DFT results

La2Ir5B4 (space group Fmmm) by r2SCAN meta-GGA → ρλ product along the least favorable axis 51.3 ×10⁻¹⁶ Ω m²
Bi2FeLa4 (space group I4/mmm, No. 139) by r2SCAN+rVV10 → ρλ product along the least favorable axis 28.0 ×10⁻¹⁶ Ω m², degree of spin polarization of the current -13 %
AlCu3 (space group P6_3/mmc, No. 194) by r2SCAN meta-GGA (remark: metallic, and in good metals electrons carry most of the heat) → electron thermal conductivity ke at 300 K (WF law) 170 W m⁻¹ K⁻¹, B/G 2.77, longitudinal sound velocity vL 5.48 km/s, transverse sound velocity 2.71 km/s, mean sound velocity vm 3.04 km/s, T_Debye 394 K, glass limit of κ_lat 1.2 W m⁻¹ K⁻¹
Ga8Ag3Er3 (space group Immm, No. 71) by r2SCAN meta-GGA → plasma energy ħω_p 3.05 eV, rms electron group velocity at EF 5.99 ×10⁵ m/s, product of resistivity and mean free path 33.8 ×10⁻¹⁶ Ω m², lowest Drude plasma frequency 2.38 eV, plasma frequency along the direction where it is highest 3.44 eV, best-axis ρλ 28.5 ×10⁻¹⁶ Ω m²
AgCuY2 (space group Amm2, No. 38) by r2SCAN meta-GGA → average net Bader charge per Y atom 1.55 e, average net Bader charge per Cu atom -1.45 e, average net Bader charge per Ag atom -1.64 e
Pd4Ca3P4 (space group Pmmm, No. 47) by r2SCAN meta-GGA → imaginary part of the dielectric constant due to interband transitions at 3 eV 8.8, imaginary part of the dielectric constant due to interband transitions at 5 eV 6.2
ZrLaSbO6 (space group P-31c, No. 163) by r2SCAN meta-GGA → ΔE_hull 48 meV/atom, cohesive energy 6.17 eV atom⁻¹, D_calc 5.69 g cm⁻³, E_form (SOC) -2.915 eV atom⁻¹
Pb2Rb3Br2Cl5 (space group I4/mmm, No. 139) by r2SCAN+rVV10 → volume 36.5 Å³ per atom
NpAgBr5 (space group C2/c, No. 15) by r2SCAN+U → Br 4p-band center vs. VBM (occupied states) -1.78 eV
Bi2LaSrS6 (space group P2_1/c, No. 14) by r2SCAN+rVV10 shifted to the HSE06 gap → refractive index for 589 nm light polarised parallel to the b-axis 3.16, principal index of refraction at λ = 589 nm with vibration direction 24° from c 3.42, n (λ = 589 nm, E at 27° to a) 3.75
C4H4N8O2 (space group P21/c) by r2SCAN+rVV10 → 2p-projected electron count per N site in the occupied bands 3.1, N 2p-band center vs. VBM (occupied states) -5.42 eV
Ca2LaPt2 (space group P21/m) by r2SCAN meta-GGA → optical reflectivity R at 450 nm 33 %, optical reflectivity R at 550 nm 47 %, optical reflectivity R at 633 nm 49 %, optical reflectivity R at 650 nm 50 %
Ca3La3Ni4 (space group Amm2) by r2SCAN meta-GGA → color coordinate L* 80, a* coordinate in CIELAB color space -2, b* 3, C* 3
MgNaP (space group P4/nmm, No. 129) by r2SCAN meta-GGA → valence-band separation Ev1 − Ev2 0.00 eV
RuLaGeF (space group P4/nmm, No. 129) by r2SCAN meta-GGA (remark: metallic, and in good metals electrons carry most of the heat) → B/G 2.03, longitudinal sound velocity vL 4.81 km/s, transverse sound velocity 2.62 km/s, mean sound velocity vm 2.93 km/s, T_Debye 331 K, glass limit of κ_lat 0.81 W m⁻¹ K⁻¹
Ba4GeBr3 (space group P2/c) by r2SCAN+rVV10 → formation enthalpy -1.70 eV atom⁻¹
BaAgSe2O6 (space group C2/c, No. 15) by r2SCAN meta-GGA → average net Bader charge per Ag atom 0.99 e, average net Bader charge per Ba atom 1.71 e, average net Bader charge per Se atom 2.02 e, average net Bader charge per O atom -1.12 e
AgMg3 (space group Pmmn, No. 59) by r2SCAN meta-GGA → average net Bader charge per Mg atom 1.31 e, average net Bader charge per Ag atom -3.92 e
K2PmYO4 (space group P2/m) by HSE06 hybrid DFT (remark: 4f levels left out) → computed minimum direct band gap 5.35 eV
PtTh (space group Cmcm, No. 63) by r2SCAN meta-GGA → ρλ product along the least favorable axis 15.2 ×10⁻¹⁶ Ω m²
IrLaSi (space group P4/nmm, No. 129) by r2SCAN shifted to the HSE06 gap → computed energy difference ΔE (absorption onset minus band gap) 0.20 eV, direct absorption onset at α = 10 μm⁻¹ 0.86 eV, absorption coefficient at 589 nm from direct transitions 49 per μm, maximum theoretical PV efficiency for a 0.5-micrometer-thick absorber (direct absorption only) 11.2 %
CaSc4O6 (space group Cmcm) by r2SCAN meta-GGA → B0 162 GPa
Sr2Ag3InAl4 (space group P-4m2) by r2SCAN meta-GGA → optical reflectivity R at 450 nm 47 %, optical reflectivity R at 550 nm 63 %, optical reflectivity R at 633 nm 64 %, optical reflectivity R at 650 nm 63 %
HfY5As6 (space group C2/m, No. 12) by r2SCAN meta-GGA → imaginary part of the dielectric constant due to interband transitions at 0.5 eV 2.7, imaginary part of the dielectric constant due to interband transitions at 0.75 eV 0.80, imaginary part of the dielectric constant due to interband transitions at 1 eV 1.3, imaginary part of the dielectric constant due to interband transitions at 1.25 eV 4.8, imaginary part of the dielectric constant due to interband transitions at 1.5 eV 6.9, imaginary part of the dielectric constant due to interband transitions at 2 eV 9.9